First-principles data

When Cd14GeTe16 (Pmm2) is calculated with r²SCAN, of the electrons alone, at long wavelengths, the refractive index is 2.853 and the birefringence is 0.064.
We ran r²SCAN, of the electrons alone, at long wavelengths on Sr₂La₂O₅ (R-3m) and found that its refractive index is 1.994 and its birefringence is 0.058.
We ran PBEsol+U, on the structure from r²SCAN+rVV10, of the electrons alone, at long wavelengths on Bi₃Mn₂SbSeS₇ (Cm) and found that its refractive index is 3.502 and its birefringence is 0.410.
We ran HSE06, of the electrons alone, at long wavelengths on H-type La₂Si₂O₇ and found that its refractive index is 1.799 and its birefringence is 0.033. Experiment gives La2Si2O7 (phase not stated) a refractive index of 1.762 (at 589 nm, greatest principal value).
We ran r²SCAN, of the electrons alone, at long wavelengths on K₂Ba₂Te₃ (I2₁3) and found that its refractive index is 2.237 and its birefringence is 0.000.
We ran r²SCANh, of the electrons alone, at long wavelengths on Ca₂LaSbO₆ (P2₁/c) and found that its refractive index is 1.908 and its birefringence is 0.042.
We ran HSE06, on the structure from r²SCAN, of the electrons alone, at long wavelengths on Gd2Zr2O7 (Fd-3m) and found that its refractive index is 2.046 and its birefringence is 0.000.